DFT results

AlIn<sub>3</sub>AsSb<sub>3</sub> [Pmm2] | r²SCAN+D4 (remark: doubtful: the gap is so narrow that the bands may be inverted) | mean electron mass 0.04 m_e
LaAuZnP2 [P3m1] | HSE06 | volume 20.8 Å³/atom